Ba3SrMg2Si4O14 (Cm, No. 8), conduction-band electrons by HSE06 + spin-orbit coupling => S at carrier concentration 1e+18 cm⁻³ and T = 900 K -538 uV/K, S at carrier concentration 1e+19 cm⁻³ and T = 900 K -341 uV/K, S at carrier concentration 1e+20 cm⁻³ and T = 900 K -159 uV/K
YAlGeO5 (Pbam), electrons by r²SCAN + spin-orbit coupling => S at carrier concentration 1e+18 cm⁻³ and T = 900 K -552 uV/K, S at carrier concentration 1e+19 cm⁻³ and T = 900 K -356 uV/K, S at carrier concentration 1e+20 cm⁻³ and T = 900 K -173 uV/K, S at carrier concentration 1e+21 cm⁻³ and T = 900 K -63 uV/K